First-principles data

crystal; space group; case; method; remark; result
diamond-cubic germanium; -; Cu_Ge center, at the measured lattice, charge -2, spin 1/2, about Cs symmetry, nucleus: Ge with 1 Cu at 2.30 Å and 3 Ge at 2.43 to 2.47 Å, 3.73 Å from the atom with the most spin, mean of 2 alike; DD-PBE0 on HSE06 geometries; "probably depends on the cell's size; sensitive to the k-mesh"; net spin on the atom (in its Voronoi cell) 0.039 electrons
fluorinated monoclinic HfO2(001), with 7.6 bridging F per nm², after replacing 2.8 O per nm² by 2 F each; -; reaction O(surface) + 2 HF(g) → 2 F(surface) + H2O(g), periodic surface cell, 1.05 nm² in area; HSE06//r²SCAN+rVV10; "not checked against measurements; a rebuilt layer, which a real surface needn't reach; the starting surface has a lower form"; "mean reaction energy (from zero up to this coverage) -1.62 eV; mean reaction energy (from 1.9 per nm² up to this coverage) -1.49 eV"
wurtzite GaN with Mg on 8.33% of the cation sites and Ti on 8.33% of the cation sites; -; (0001) film at +2% biaxial strain, one quasi-random Ga40Mg4Ti4N48 cell, uniform polarization reversal through the layered hexagonal structure; LDA; not checked against measurements; "switching barrier 348.0 meV per formula unit; energy of the reversed state relative to the start, with the dopants left in place 2.7 meV per formula unit; spontaneous polarization (half the charge switched along c) 124.9 μC/cm²"
gas-phase dissociative ionization e⁻ + Te(NEt2)(OH) → Te(OH) + NEt2⁺ (rearranged) + 2 e⁻; -; -; ωB97M-V//ωB97X-D3(BJ); not checked against measurements; thermochemical threshold energy at 0 K 7.02 eV
β-Si3N4(0001) with 6.0 NH2 and 6.0 NH per nm², following addition of 5.3 HCl per nm²; -; one impact of a neutral 25 eV Ar atom, normal incidence (θ = 0°), target point 0.1 Å from the highest Si atom, passing 1.22 Å from H 4.1 Å above the top and 0.33 Å from H 3.1 Å above the top, slab held at 0 K, depth below the uppermost host atom (negative values above it); r²SCAN molecular dynamics; "the total energy wasn't well conserved; one trajectory, not a mean"; "kinetic energy of the slab (at 312.3 fs) 6.94 eV; kinetic energy of the slab (at 352.5 fs) 5.80 eV"
Si4O5N2/Si(001) interface; -; "Si atom (bonded to 2 N at 1.80 to 1.88 Å and 2 Si at 2.40 to 2.51 Å; 1.6 Å from the defect's centre; 1.5 Å into the amorphous Si4O5N2 from the interface) at an N vacancy (charge 0; spin moment 1 μB; 1.6 Å into the amorphous Si4O5N2 from the interface) in a stack"; PBEsol ΔSCF on HSE06 geometries; "atoms' shifts narrowly missed their lab check; one small model of the interface; the carrier is trapped on other atoms nearby; the frozen core made Si's shifts 12% too large in test molecules"; "initial-state part of the Si 2p shift (relative to the same atom without the defect) 0.07 eV; final-state (screening) part of the Si 2p shift (relative to the same atom without the defect) -0.31 eV"
hafnium orthosilicate; I4_1/amd; F_O–Ti_Hf complex, ground-state configuration in each charge state; DD-r²SCAN; "the supercell may bias an open shell's anisotropy; not checked against measurements"; "slope of the formation energy with tensile biaxial strain in the (001) plane (charge -1, Fermi level at the valence band top) -129 meV/%; slope of the formation energy with tensile strain under uniaxial stress along [100] (charge -1, Fermi level at the valence band top, minimum over orientations) -95 meV/%; slope of the formation energy with tensile strain under uniaxial stress along [100] (charge -1, Fermi level at the valence band top, maximum over orientations) -27 meV/%"
product complex of the gas-phase ligand exchange MoO2(acac)2 + SiH2Cl2 → MoO2(acac)Cl + SiH2ClOC(CH3)(CHC(CH3)(O)); -; "singlet; acac: acetylacetonate"; PW6B95-D3(BJ)//ωB97X-D3(BJ); not checked against measurements; enthalpy at 298 K relative to the separated reactants -42.1 kJ/mol